Crystal, Symmetry, Method, Lowest optical phonon at the zone centre (negative if imaginary) [cm⁻¹]
Ca₃Ir₂B, "C2/c, No. 15", GGA-PBEsol, 40.49
SrLaIn, "P6₃/mmc, No. 194", GGA-PBEsol, 53.29
V₄MoPt₅, "P4/mmm, No. 123", GGA-PBEsol, 53.39
Mg₃BN₃ (magnesium boronitride), "P4/mmm, No. 123", GGA-PBEsol, 144.8
Ge4C, C2/m, GGA-PBEsol, 59.80
ScTaGa, "P4/nmm, No. 129", PET-OMat-S (machine-learned potential), 101.7
Pt8Te, I4/mmm, PET-OMat-S (machine-learned potential), 31.41
Ti3Nb2, I4/mmm, PET-MAD-S 1.6 (machine-learned potential), 90.12